Computed values

When CaSn₂Se₂S [Amm2, no. 38] is calculated with mBEEF (remark: doubtful: the cell and its end members may not have kept one structure), the mixing energy relative to CaSn₂S₃ and CaSn₂Se₃ in the I4/mmm structure is 3.432 meV/atom.